DFT results

## Ti2Mo2Ru (space group #139), +2.4% uniaxial strain along [100]
mBEEF results
average volume per atom: 15.2 Å3/atom

## Ga2AlN2P (space group Imm2), +1% biaxial strain in the (010) plane, other dimensions held
hybrid DFT (HSE06) results
theoretical direct gap E_g,dir: 1.240 eV
median photon energy hν for optical transitions: 6.896 eV